DFT results

[r²SCAN-D4/SMD//B3LYP-D4] breaking of the silicon-hydrogen bond in Si(GeH3)F2-H (a molecular model of SiGe) by the F⁻ ion in water, with 3 extra explicit water molecules and 1 M etchant, via an associative route (remark: this method missed its lab check): free energy of the pre-reaction complex with respect to the isolated reactants at 25 °C = 41.0 kJ/mol, ΔG of the first intermediate (adduct) vs. separated reactants at 25 °C = -12.4 kJ/mol, Gibbs energy of the second transition state relative to the separated reactants (Si-O forms and Si-F breaks, 25 °C) = 46.3 kJ/mol, G(INT2, adduct) − G(separated reactants) at 25 °C = 18.2 kJ/mol, G_rel of the 3rd TS (Si-F bond-forming step, T = 25 °C, zero at separated reactants) = 54.3 kJ/mol, relative free energy ΔG of the adduct INT3 at 25 °C with the separated reactants as reference = 12.9 kJ/mol
[r²SCAN-D4//ωB97X-D3(BJ)] gas-phase dissociative ionization e⁻ + Hf(OMe)4(CO) → Hf(OMe)4⁺ + CO + 2 e⁻ (remark: not checked against measurements): thermodynamic threshold (T = 0 K) = 8.87 eV
[CCSD(T)//ωB97X-D3(BJ)] gaseous BMe(OMe), name: methoxo(methyl)boron (remark: not checked against measurements): first vertical ionization energy = 7.35 eV, IE_ad = 5.73 eV, adiabatic EA = 0.24 eV, vertical electron detachment energy of the anion = 0.46 eV
[r²SCAN molecular dynamics] rearranged form of bare β-Si3N4(0001), recoil ejection of N from the surface, momentum imparted along the outward normal to N lying 0.46 Å below the uppermost atom and held to the surface by 3 N-Si bonds, 1.50 nm² surface cell at 0 K (remark: not checked against measurements): estimated outward kinetic energy of the ejected N atom after a recoil of 11.79 eV = 0.22 eV, estimated outward kinetic energy of the ejected N atom after a recoil of 13.36 eV = 2.35 eV
[r²SCAN ΔSCF] amorphous oxide of In and Zn in the atomic ratio 2:1, O atom (neighbours In at 2.14 Å (which has 6 O), In at 2.15 Å (4 O), In at 2.22 Å (6 O); 2.65 Å from the defect) at interstitial H (charge -1; as H on metal; nearest metals Zn at 1.7 Å, In at 1.8 Å, Zn at 3.0 Å, In at 3.2 Å and In at 3.3 Å) (remark: not checked against measurements; a learned potential made the glass; usually not the lowest form at this charge; without the cell's charged background, about 0.2 eV higher per unit of positive charge): O 1s core-level binding energy shift relative to the O average in the defect-free film = 0.03 eV
[r2SCAN] non-crystalline InGaZnO4 formed by cooling at 270 kelvin per picosecond, O atom (bonded to 2 In and 1 Zn; 3.92 Å from the defect) at interstitial H (charge -1; as a hydroxyl; nearest metals Ga at 2.3 Å, Ga at 2.3 Å, Zn at 2.4 Å, Zn at 2.5 Å and In at 3.2 Å) (remark: such values missed their lab check; a learned potential made the glass; metals trap two of the electrons, and in HSE06 such forms are almost never as stable as charge +1; includes a lasting rearrangement of the glass): C_Q(¹⁷O) = -3.38 MHz, EFG asymmetry parameter η = 0.53
[r2SCAN] Ir [Fm-3m], Sn on Ir's site at the coherent twin boundary on (111) (remark: not checked against measurements): segregation energy at the site closest to the fault plane (negative = bound) = -0.102 eV, minimum segregation energy among sites near the fault, negative if attractive = -0.111 eV
[r²SCAN+rVV10] bare (-111) surface of monoclinic HfO2, gain peak (mostly the antisymmetric C-H stretch of CH3 bonded to Si) in the infrared difference spectrum (after less before, reacting groups only, field normal to the surface, 20 cm-1 line width) of the step SiMe3(NMe2) → SiMe3* + NMe2*, cell area 1.3 nm² (remark: such values missed their lab check in r2SCAN+rVV10; the product may have lower forms): harmonic normal-mode frequency = 3088 1/cm
[PBEsol + Boltzmann transport] MnP-type PdSi(010) with a thin melt-quenched SiO2 cap, 39 atoms/nm² layer, averaged over 2 samples, 137 Å² surface cell (remark: the same calculation in r2SCAN missed its lab check on pure metals; a learned potential made the layer): 1 - p (0 for a specular surface) = 0.931, resistivity size-effect coefficient per surface, Δρ × t, thick-film limit, average over current directions = 21.76 μΩ cm nm, (ρ_film − ρ_0)·t/2 for a thick film with two identical surfaces, j ∥ [100] = 16.13 μΩ cm nm, (ρ_film − ρ_0)·t/2 for a thick film with two identical surfaces, j ∥ [001] = 27.43 μΩ cm nm
[r²SCAN+rVV10] α-cristobalite SiO2(101) with a surface fluorine density of 4.9 nm⁻², etch step (*O)2SiF2 + FNO(g) → (*O)SiF3 + *ONO (FNO breaking the Si-O back bond; once the site has reacted with 1 HF), 1.63 nm² surface cell: ΔZPE‡ (relative to the adsorbed state) = 0.02 eV, zero-point correction to the barrier measured from the separated reactants = 0.05 eV, ZPE(adsorbed reactant state) − ZPE(separated reactants) = 0.02 eV, ZPE correction to ΔE_rxn (product relative to separated reactants) = 0.04 eV
[r²SCAN+rVV10 + harmonic transition-state theory on rescaled rev-vdW-DF2 geometries and vibrations] inward diffusion of C at the W(110) surface, 1.8 C atoms/nm², from its most stable site up to 2.15 Å deep to that 2.15 to 4.3 Å deep: common logarithm of the first-order rate constant (s⁻¹) at 200 °C = -15.6, common logarithm of the first-order rate constant (s⁻¹) at 300 °C = -10.6, common logarithm of the first-order rate constant (s⁻¹) at 400 °C = -7.1
[rev-vdW-DF2] CH2CH* dissociation into CH2* and CH* on Mo(111) (remark: not checked against measurements): ΔE of reaction with adsorbates at infinite separation = -0.22 eV
[r2SCAN] Zr2CuGe4 [#63], at the r2SCAN equilibrium geometry, lattice constants ordered c < a < b: specific Sharvin conductance, (111) plane = 0.349 ×10¹⁵ S/m²
[RPBE + a Boltzmann size-effect model] PdAl2 [#225], monocrystalline, zero surface specularity, mean over crystallographic orientations (remark: not checked against measurements; its bulk resistivity comes from a calculation that missed its lab check): electrical resistivity as a 5 nm thin film at 295 K = 14.3 μΩ-cm, electrical resistivity as a 10 nm thin film at 295 K = 10.6 μΩ-cm, electrical resistivity as a 20 nm thin film at 295 K = 8.63 μΩ-cm, electrical resistivity as a 50 nm thin film at 295 K = 7.45 μΩ-cm
[r²SCAN ΔSCF] amorphous oxide of In and Zn in the atomic ratio 1:5, In atom (with a share of the trapped electrons; neighbours O at 2.10, 2.21 and 2.23 Å; nearest metal Zn at 2.60 Å; 4.26 Å from the defect) at interstitial H (charge -1; as a hydroxyl; nearest metals Zn at 2.3 Å, Zn at 2.3 Å, Zn at 2.6 Å, Zn at 2.7 Å and Zn at 2.9 Å) (remark: not checked against measurements; a learned potential made the glass; it may ionize in a larger cell; metals trap two of the electrons, and in HSE06 such forms are almost never as stable as charge +1; without the cell's charged background, about 0.2 eV higher per unit of positive charge): In 3d core-level binding energy shift relative to the In average in the defect-free film = -0.76 eV
[r²SCAN+rVV10] HF adsorbed on bare Si(100), with buckled dimers (p(2×2)), coverage 0.85 per nm², intact (remark: at best metastable, as a reacted form is lower in r2SCAN+rVV10): shortest bond length between an F atom of the adsorbate and an Si atom of the surface = 2.28 Å, maximum adsorption-induced F–H bond length change = 0.036 Å